{"compound": "Ca2AlVO5 (calcium aluminum vanadium oxide)", "space_group": "#8", "method": "r²SCAN+U and HSE06", "remark": "signs depend on the cell's orientation", "piezoelectric matrix element d31 (strain-charge form) [pC/N]": -0.6, "piezoelectric matrix element d32 (strain-charge form) [pC/N]": 2.4, "piezoelectric matrix element d33 (strain-charge form) [pC/N]": -0.5, "piezoelectric matrix element d35 (strain-charge form) [pC/N]": 3.1}
{"compound": "BaCu(SeO3)2", "space_group": "#31", "method": "r²SCAN and HSE06", "remark": "signs depend on the cell's orientation", "piezoelectric matrix element d15 (strain-charge form) [pC/N]": 3.3, "piezoelectric matrix element d24 (strain-charge form) [pC/N]": -2.0, "piezoelectric matrix element d31 (strain-charge form) [pC/N]": 7.0, "piezoelectric matrix element d32 (strain-charge form) [pC/N]": -6.2, "piezoelectric matrix element d33 (strain-charge form) [pC/N]": -5.6}